Calculated properties

crystal	symmetry	theory	remark	formation energy [eV per atom]
BiKF4	P4/mmm, no. 123	LDA	-	-2.90
Ga2InP3	Pmm2, no. 25	PBEsol	-	-0.32
InAu4Y	Cmmm, no. 65	SOGGA11	-	-0.53
Cu3Ni3Ru3Nb2Ta	P-1, no. 2	N12	-	-0.17
AlCdCl4	P-1, no. 2	SCAN+rVV10	-	-1.57
ordered In0.4Ga0.6N	I-4m2, no. 119	PBEsol	-	-0.30
Zn4Be2S5Se	P3m1, no. 156	PBEsol	-	-0.84
WTaAs2	Imm2, no. 44	PET-OMAD-S (machine-learned potential)	-	-0.25
BiSc2As	R-3m, no. 166	LAK	doubtful: it includes the strain energy of another functional's geometry	-0.97
CoMn3	P6_3/mmc, no. 194	SevenNet-0 (machine-learned potential)	-	-0.06
ZnCdMg2Se4	Cm, no. 8	vdW-DF3-opt1	-	-0.93
Cs2SiClBr5	I4mm	HSE06	-	-1.42
Sr2CaAu	P4mm	HSE06	doubtful: it includes the strain energy of another functional's geometry	-0.33
PbCdSr2Te4	P2/m, no. 10	r2SCAN+rVV10	doubtful: it includes the strain energy of another functional's geometry	-1.18
Ca2PdCuAl4	Amm2	r2SCAN+SOC	-	-0.54
AlGa2In2N5	R3m, no. 160	r2SCAN+D3(BJ)+SOC	-	-0.56
Mo2Hf2C3	I4/mmm, no. 139	r2SCAN	-	-0.56
SnPt2AlSr	I-4m2, no. 119	r2SCAN	-	-0.90
WGe2	I4/mmm	r2SCAN	-	0.12
Cd3ZnBa2Ge4	C222, no. 21	PET-MAD-S 1.6 (machine-learned potential)	-	-0.42
CsBrCl2	P6_3/mmc, no. 194	PBEsol	-	-1.17
In4NSb2As	Cm, no. 8	HSE06	-	0.00
calcite-type ScBO3	R-3c	WC	doubtful: it includes the strain energy of another functional's geometry	-3.09
CdGaAsSe	R3m	PET-OMat-S+D3(BJ) (machine-learned potential)	-	-0.39